Calculated properties

According to r2SCAN, melt-quenched amorphous silicon zirconium oxynitride (Zr/(Si+Zr) = 0.1, N/(N+O) = 0.86) (remark: a learned potential made the glass) has a total dielectric constant (electronic + ionic) of 9.816.

At the r2SCAN level, melt-quenched amorphous Ge₀.₂₃Si₀.₁₁Se₀.₄S₀.₂₆ (remark: a learned potential made the glass) shows a total dielectric constant (electronic + ionic) of 7.094.